[mBEEF] Ag2Rh2Pt5 (Imm2): V/N = 14.9 A^3/atom